DFT results

Rh3B2 (space group Imma) by DFT-r2SCAN → density of electronic states g(E) within roughly 0.2 eV on either side of the Fermi level 0.478 states/eV per atom
rutile-type iridium oxide by DFT-PBEsol → density of electronic states g(E) within roughly 0.2 eV on either side of the Fermi level 0.468 states/eV per atom, Voigt–Reuss–Hill shear modulus 104.8 GPa, E_VRH 281.5 GPa, C11 334.4 GPa, C12 280.6 GPa, C13 217.2 GPa
trigonal Co3AgAl4 (space group P3m1, #156), on the lattice of Co3CuAl4 by HSE12 → density of electronic states g(E) within roughly 0.2 eV on either side of the Fermi level 0.214 states/eV per atom, near-EF spin polarization 28.44 %, highest spin moment of any atom 2.064 Bohr magnetons
cubic carbon monoxide (space group F-43m, #216) by DFT (LDA) → density of electronic states g(E) within roughly 0.2 eV on either side of the Fermi level 0.325 states/eV per atom, average electron speed at the Fermi level 4.891 10⁵ m/s, relative energy E_rel (reference: P213 structure) 2144 meV per atom
tetragonal TaPd7 (space group I4/mmm, #139) by DFT-HSE06 → density of electronic states g(E) within roughly 0.2 eV on either side of the Fermi level 0.217 states/eV per atom
CoCu (space group P-3m1), at 15 GPa by rSCAN → density of electronic states g(E) within roughly 0.2 eV on either side of the Fermi level 0.535 states/eV per atom, near-EF spin polarization -54.01 %, highest spin moment of any atom 1.891 Bohr magnetons
Mn2PtNiN (space group P4/mmm), at 10 GPa by DFT-HSE06 → density of electronic states g(E) within roughly 0.2 eV on either side of the Fermi level 0.168 states/eV per atom, near-EF spin polarization -24.95 %, Voigt–Reuss–Hill shear modulus 113.4 GPa, E_VRH 290.4 GPa, C11 384.7 GPa, C12 140.2 GPa
ScPdGa (space group P-62m) by DFT-HSE06 → density of electronic states g(E) within roughly 0.2 eV on either side of the Fermi level 0.410 states/eV per atom
Y2BiO2 (space group I4/mmm), +1.2% uniaxial strain along [100] by OFR2 → density of electronic states g(E) within roughly 0.2 eV on either side of the Fermi level 0.128 states/eV per atom
cubic VAu3 (space group Pm-3m, #221) by DFT-r2SCAN → density of electronic states g(E) within roughly 0.2 eV on either side of the Fermi level 0.755 states/eV per atom, average electron speed at the Fermi level 3.369 10⁵ m/s, near-EF spin polarization 44.08 %, C11 145.0 GPa, C12 124.5 GPa, C44 37.17 GPa
hexagonal Nb4Ga3 (space group P6/mmm, #191), +1% uniaxial strain along [1-100], other dimensions held by DFT-r2SCAN → density of electronic states g(E) within roughly 0.2 eV on either side of the Fermi level 0.760 states/eV per atom, strain energy 1.149 meV per atom, σ_uniaxial (tensile > 0) 2.525 GPa
tetragonal Ag4NpO5 (space group I4/m, #87) by BEEF-vdW → density of electronic states g(E) within roughly 0.2 eV on either side of the Fermi level 0.253 states/eV per atom, Voigt–Reuss–Hill shear modulus 20.63 GPa, E_VRH 56.18 GPa, C11 81.21 GPa, C12 39.71 GPa, C13 61.38 GPa